Calculations on the gas-phase electron-impact dissociative ionization SiF(OSiH$_3$) + e⁻ → SiH$_3$O⁺ (rearranged) + SiF + 2e⁻ with PBE0-D3(BJ)//ωB97X-D3(BJ) (remark: not checked against measurements) yield a thermodynamic energy threshold E$_{thr}$ at 0 K of 11.74 eV. With r²SCAN-D4/SMD//B3LYP-D4 with no outer waters, we obtain for the aqueous half-reaction [Co(OH)3(H2O)3] + H⁺ + e⁻ ⇌ [Co(OH)2(H2O)4] (remark: the same calculation in ωB97M-V/SMD missed its lab check; the method's mean absolute error on like measurements is 0.26 V) a standard electrode potential relative to the standard hydrogen electrode (SHE) of 0.74 V. Calculations on the gas-phase ion-pair dissociation e⁻ + CH$_3$OO → OCH$_3$⁺ (rearranged) + O⁻ + e⁻ (parent molecule: methylperoxyl radical) with ωB97M-V//ωB97X-D3(BJ) (remark: not checked against measurements) yield a thermodynamic energy threshold E$_{thr}$ at 0 K of 8.33 eV. Calculations on the gas-phase reaction TiCl3(iPr-amd) → TiCl3 + iPr-amd (iPr-amd: N,N'-diisopropylacetamidinato) with a collision-limit estimate on ωB97M-V//PBE0-D3(BJ) (remark: not checked against measurements; unsure, as CCSD(T) disagrees) yield a log10 of the upper-bound first-order rate constant (s⁻¹) in the high-pressure limit at 200 °C of -15.5, a log10 of the upper-bound first-order rate constant (s⁻¹) in the high-pressure limit at 300 °C of -9.3 and a log10 of the upper-bound first-order rate constant (s⁻¹) in the high-pressure limit at 400 °C of -4.9. With PBEsol with a finer k-mesh on r²SCAN+rVV10 geometries, we obtain for a zero-bias MIM junction of FE Hf$_{0.5}$Zr$_{0.5}$O$_2$(001) (Pca2_1) with Pt(110) on both sides (8 cation planes thick, ordered alloy, fcc Pt strained to fit the film, abrupt single-domain model, polarization counted from cubic fluorite, polarized from bottom to top, with one O vacancy in the outermost layer at the bottom interface, one per 79 Å², neutral cell) (remark: not checked against measurements; the electrode is strained by up to 5.7%; an electrode reconstructed) a ΔE$_{vac}$ (ref. O$_2$, 0 K, uncorrected) of 2.49 eV. Calculations on the reaction In(CH3)2* → InCH3* + CH3(g) (desorption of a radical) at a surface As atom at the trench's edge on otherwise clean GaAs(001)-β2(2×4) (2.55 nm² cell) with r²SCAN+rVV10 (remark: not checked against measurements; the surface rearranged as it relaxed) yield an E$_{des}$ of 2.52 eV. With r²SCAN-D4//ωB97X-D3(BJ), we obtain for gaseous Ti(NEtMe) (name: (ethylmethylamido)titanium) (remark: the doublet is spin-contaminated, so the true gap may differ much; a ground state's spin is unsure) a ΔE$_{elec}$ (doublet − quartet) of 0.42 eV. Calculations on the reaction [C5H7O2]* + Ru(dmpd)2 → dmpd* + [C5H7O2]Ru(dmpd) (Ru(dmpd)2 = bis(2,4-dimethylpentadienyl)ruthenium) at a full inhibitor layer of acetylacetone (enol) (bound by Hacac + NH2* → C5H7O2* + NH3; 3.4 per nm²) on a-Si$_3$N$_4$ with 4.3 NH$_2$/nm² and 4.3 NH/nm² (at a gas pressure of 10 Pa, in a 1.16 nm² simulation cell) with transition-state theory on r²SCAN+rVV10 (remark: not checked against measurements; from a constrained structure, not a true saddle; its edge-sharing tetrahedra may be unusually reactive; one patch of a glass that a learned potential made; the slab has a lower form; with estimated vibrations) yield an E$_a$(from adsorbed state, 250 °C) in the Arrhenius rate law of 7.77 eV, a log10 of the forward prefactor in s⁻¹ at 250 °C, with the adsorbed state as the initial state of 12.9, a log10 of the forward rate constant from the adsorbed state (s⁻¹) at 250 °C of -62.0 and a log10 of the probability of reaction per gas-surface collision at 250 °C of -75.4. With ωB97M-V/C-PCM//B3LYP-D4, we obtain for the conversion of Si(CH$_3$)$_3$(OSiF$_3$) and HF to Si(OH)(CH$_3$)$_3$ and SiF$_4$ in an aqueous medium (1 molar in pure water, molecules treated as undissociated, explicit solvent omitted) (remark: checked against only a few measurements) a change in Gibbs energy on reaction at 25 °C of 2.8 kJ mol⁻¹. Calculations on the reaction Zn* + 2 F* + H2(g) → Zn vacancy + ZnHF(g) + HF(g) at a top Zn atom (originally bonded to 5 F) on (110) surface of ZnF$_2$ (in-plane supercell area: 1.65 nm2) with ωB97M-V//r²SCAN+rVV10 (remark: r2SCAN+rVV10 missed its lab check on which materials etch) yield a net reaction energy per atom removed of 4.03 eV. Calculations on the reaction cod* → cyclo[CH2CH2CHCHCH2CHCHCH]* + H* on Al/Ir-terminated IrAl(110) (cod: 1,5-cyclooctadiene) with rev-vdW-DF2 yield a C–H distance in the transition state, breaking bond of 1.64 Å, an absolute value of the transition-state imaginary frequency, frozen slab of 906 1/cm, a transition-state net Bader charge of the adsorbate of -0.62 e and a zero-point energy contribution to the forward activation barrier of -0.20 eV. Calculations on glide on (111) with slip vector 1/6[$\bar{1}$$\bar{1}$2] in ZrN (Fm$\bar{3}$m, #225) with RPBE on r²SCAN geometries (remark: not checked against measurements) yield an unstable stacking fault energy γ$_{usf}$ with relaxation only normal to the slip plane of 1389 mJ/m² and a generalized stacking fault energy (GSFE) at the end of the slip path, relaxed only normal to the fault plane of 1008 mJ/m². Calculations on migration of the Mn interstitial in Mo$_2$N (I4$_1$/amd, #141) with RPBE on r²SCAN geometries (remark: not checked against measurements; the host's order may not be its lowest; the perfect host can distort, which makes this less sure; the ideal crystal is unstable in this method; a lower, rearranged form of the interstitial may be missing; a lower path may be missing) yield an E$_m$ (3D) of 0.51 eV and a formation energy of the highest transition state for Mn migration, referenced to bulk Mn of 4.26 eV. With r²SCAN molecular dynamics, we obtain for one impact of a neutral 15 eV Ar atom on monolayer of MoS2 (incident along the normal, aimed at a point 0.1 Å from the highest Mo atom, on a line that passes 1.77 Å from S at the top and 1.80 Å from S at the top, slab at 0 K, depths below the host's highest atom, negative above it) (remark: one trajectory, not a mean) an increase in potential energy at t = 1.3 fs of -0.02 eV, an increase in potential energy at t = 8.9 fs of 0.14 eV, an increase in potential energy at t = 16.7 fs of 1.26 eV, an increase in potential energy at t = 25.1 fs of 5.31 eV, an increase in potential energy at t = 31.5 fs of 9.02 eV and an increase in potential energy at t = 43.4 fs of 10.95 eV. With r²SCAN+rVV10, we obtain for the reaction Si-CH3 + HCl → Si-Cl + CH4 of one molecule with one Si-CH3 bond in amorphous SiCN:H dielectric whose H atomic fraction is 39% (represented by Si$_{36}$N$_{22}$C$_{28}$H$_{54}$) (at a representative 1.87 Å Si–C bond, with the attacked Si coordinated by 4 C, and the leaving C by 3 H and 1 Si at 111°, 111° and 112° to that bond) (remark: the glass is a bond-switching model; a higher saddle may lie on the way) a ΔZPE‡ relative to the separated gas molecule and glass host of 0.00 eV. With rev-vdW-DF2, we obtain for solid Nb(dmamp)2(NtBu)Cl (hypothetical molecular crystal built by substitution into the Ta analogue's structure, P21/c, 4 f.u. per primitive cell) a d$_{avg}$(Nb–Cl) of 2.456 Å, a d$_{avg}$(Nb–N) of 2.278 Å, a d$_{avg}$(Nb–O) of 1.960 Å, a smallest intermolecular C–H separation of 2.69 Å, a shortest intermolecular d(H···H) of 2.20 Å and a smallest intermolecular O–H separation of 2.67 Å. With rev-vdW-DF2//r²SCAN+rVV10, we obtain for the ligand transfer F* + SiCl2(CH3)2 → Cl* + SiFCl(CH3)2, which hands Cl to a top Ga atom (originally bonded to 5 F) on GaF$_3$(01$\bar{1}$2) surface at its five-coordinated site (in-plane supercell area: 2.01 nm2) (remark: r2SCAN+rVV10 missed its lab check on barriers; the ligand ends on another atom) an overall barrier including desorption (largest rise from any state to a later one) of 0.63 eV. With ωB97M-V/C-PCM//B3LYP-D4, we obtain for water attack on cluster-modeled In$_2$O$_3$ (In(OH)F(H$_2$O)-OIn(OH)$_2$(H$_2$O)) with In-O bond rupture in aqueous solution (microsolvated by 3 additional waters, hydrolysis in pure water) (remark: this method missed its lab check; includes the metal's uptake of water; the metal may hold too few waters; forms with a further bridge, which can be much lower, were left out) a free energy of the pre-reaction complex with respect to the isolated reactants at 25 °C of -74.0 kJ mol⁻¹, a G(TS) − ΣG(isolated reactants) for In–O bond cleavage at 25 °C of -20.1 kJ mol⁻¹ and a Gibbs energy ΔG of the post-reactive complex relative to the reactants at infinite separation (25 °C) of -18.1 kJ mol⁻¹. Calculations on an O atom (bonded to 2 In and 2 Zn at 1.98 to 2.19 Å) in amorphous InGaZnO4 of low density (5.24 g/cm³) (defect-free, quenched sample 2) with LAK on r²SCAN geometries (remark: such values missed their lab check; a learned potential made the glass) yield a C_Q(¹⁷O) of -1.95 MHz. Calculations on As on Ga's site near the interface of Al2O3 on As-terminated In0.5Ga0.5As(001) (8.4 Å into the In0.5Ga0.5As from interface 2, the lower As-terminated (001) face of In0.5Ga0.5As against Al2O3, at a site bonded to 4 As) with HISS (remark: one site in one model; shallow levels aren't counted) yield a preferred charge state in the p-type limit (Fermi level at the In$_{0.5}$Ga$_{0.5}$As VBM) of 2 e and a favored charge state under n-type-limit conditions, E$_F$ = E$_C$ of In$_{0.5}$Ga$_{0.5}$As of 0.00 e. Calculations on Mo (bcc) sigma-5 (310)[001] symmetric tilt boundary containing Si (most stable interstitial site, solute coverage of 1 atom per 0.78 nm²) with r²SCAN (remark: this method missed its lab check) yield an impurity segregation energy with respect to the substitutional position in bulk Mo (negative = attractive) of -0.09 eV. Calculations on the gas-phase reaction VCl3(NMe2) → VCl3 + NMe2 with ωB97M(2)//PBE0-D3(BJ) (remark: not checked against measurements) yield a DH_298 (bond dissociation enthalpy) of 298.0 kJ mol⁻¹. With r²SCAN+rVV10, we obtain for GaMe3 adsorbed on bare hexagonal La2O3(0001) (molecular adsorbate, areal density 0.83 nm⁻²) a surface preparation energy (distortion to the adsorption geometry) of 0.14 eV, an E$_{def}$(adsorbate) of 0.36 eV, an interaction energy between the distorted adsorbate and distorted surface of -2.35 eV and a ΔE$_c$,nl on adsorption (nonlocal dispersion term) of -0.43 eV. With r²SCAN+rVV10 with HSE06 band edges, we obtain for the C$_{\mathrm{Se}}$ defect in wurtzite CdSe a ZPL of the conduction-band-to-defect transition (initial charge state 0) of 0.88 eV, a reorganization energy for electron capture by the q = 0 defect of 0.41 eV, a mean phonon energy ħω for electron capture at q = 0 of 19 meV, a lower-bound estimate of the Huang–Rhys parameter S for electron trapping in charge state 0 of 21.6, a classical barrier for electron capture by multiphonon emission at a center of charge 0 of 0.14 eV and a PL band width W(300 K) for electron capture by the 0 state of 0.35 eV. Calculations on the Al-decorated (10$\bar{1}$3)[1$\bar{2}$10] symmetric tilt grain boundary in hcp Ru (taking the place of ruthenium atoms, 2.25 solute atoms per square nanometre) with PBEsol + Landauer transport (remark: the same calculation in r2SCAN missed its lab check on pure metals' clean boundaries; may not be converged) yield an excess specific resistance relative to the clean boundary of 0.158 fΩ m², an area-specific resistance of 0.479 fΩ m², an average reflection probability R of 45.5 % and a Landauer G/A of 0.9514 ×10¹⁵ S/m². Calculations on the V$_{\mathrm{Ga}}$ defect in zinc blende GaP (F$\bar{4}$3m, #216) (charge -2, spin 1/2, about C3v symmetry, nucleus: P with 3 Ga at 2.35 to 2.36 Å, with the most spin) with DD-PBE0 on HSE06 geometries yield a spin density integrated over the atom's Voronoi cell of 0.559 electrons. Calculations on the Ga$_{\mathrm{B}}$ defect in zinc blende BP (neutral charge state) with PBEsol (partly with r²SCAN force constants) + T-matrix and Boltzmann transport (remark: the same calculation in r2SCAN missed its lab check) yield a critical defect concentration for a 10% drop in κ$_L$ at room temperature of 1.4e+18 per cm³ and a critical defect concentration for a 50% drop in κ$_L$ at room temperature of 3.4e+19 per cm³. With ωB97M-V//ωB97X-D3(BJ), we obtain for the dissociative attachment process e + SbBr$_3$ → Br⁻ + SbBr$_2$ in the gas phase (remark: not checked against measurements) a thermodynamic energy threshold E$_{thr}$ at 0 K of -0.59 eV. With RPBE//r²SCAN+rVV10, we obtain for the reaction CH3* + H* → CH4(g) (recombinative desorption) at two neighbouring top atoms (Ge-CH3 and Ge-H) on hydrogen-passivated germanium (111) surface outside the reaction site (1.25 nm² simulation cell) (remark: not checked against measurements) a ΔE$_{rxn}$ (separated products) of 0.57 eV, a reaction energy with products still adsorbed of 0.65 eV and an energy required to desorb the gaseous product of -0.08 eV. With detailed balance with unit sticking on RPBE//rev-vdW-DF2, we obtain for SiH$_3$CH$_3$ adsorbed on Ru/Si-terminated CsCl-type RuSi(110) (remark: the same calculation in rev-vdW-DF2 missed its lab check on binding energies) a log10 of the thermal desorption rate constant k$_{des}$ in s⁻¹ at 200 °C of 7.3, a log10 of the thermal desorption rate constant k$_{des}$ in s⁻¹ at 300 °C of 8.9 and a log10 of the thermal desorption rate constant k$_{des}$ in s⁻¹ at 400 °C of 10.0. Calculations on CCHC* on O-precovered Rh(111), 13.9 O nm⁻² (periodic surface cell of 1.01 square nanometres) with r²SCAN+rVV10//rev-vdW-DF2 (remark: the same calculation in rev-vdW-DF2 missed its lab check on clean surfaces; the surface itself rearranges; the layer rearranges into a higher form than its reference, and a lower one may exist; an adsorbed state may be short-lived; the slab's lower magnetic state isn't used) yield an E$_{form}$ using CH$_4$ gas and H$_2$ gas as references of 7.61 eV and a ΔE$_{ads}$ relative to the clean surface (positive = weaker adsorption) of 3.47 eV. With HSE06-D3(BJ)//r²SCAN+rVV10, we obtain for the reaction aniline → NHPh* + H* (by N-H scission) on amorphous Al$_2$O$_3$ with 7.2 OH per 100 Å² of surface (1.11 nm² periodic slab model) (remark: not checked against measurements; one patch of a glass that a learned potential made; other bonds change too; the slab has a lower form) a ΔE$_{rxn}$ (separated reactants → adsorbed products) of -0.76 eV.